First-principles data

GGA-PBEsol run on orthorhombic yttrium niobate (space group Cmmm) finished: lowest optical phonon at the zone centre (negative if imaginary) = -179.6 cm⁻¹